r2SCAN+U gives MgCrF₄ [C2/c, No. 15] a bulk over shear modulus of 1.73, a longitudinal sound speed of 5.58 km/s, a transverse sound speed of 3.19 km/s, a mean sound speed of 3.54 km/s, a Debye temperature of 463 K and a minimum lattice thermal conductivity of 1.3 W/(m K).

DFT (r2SCAN) predicts that Ca₂AgRh₃O₈ [R3m, No. 160] has a bulk over shear modulus of 3.89, a longitudinal sound speed of 5.72 km/s, a transverse sound speed of 2.51 km/s, a mean sound speed of 2.83 km/s, a Debye temperature of 359 K and a minimum lattice thermal conductivity of 1.1 W/(m K).